| crystal | space group | method | bulk elastic modulus [GPa] | lab value |
|---|---|---|---|---|
| NiPd | R-3m | r2SCAN | 185 | - |
| rock-salt ThC | Fm-3m | r2SCAN | 139 | bulk modulus 109 GPa |